Simulation summary

an SnS-type monolayer of SnTe, at +2% biaxial strain, relaxed from a polar start; r²SCAN+rVV10 (remark: not checked against measurements); length of the shortest Sn–Te bond at the 5-coordinated Sn site: 2.89 Å; maximum Sn-Te distance for Sn with 5 neighbors: 3.52 Å